Crystal  Space group  Method  E_f [eV atom⁻¹]
ZnSnTeO6  P4_2nm, tetragonal  r2SCAN  -1.48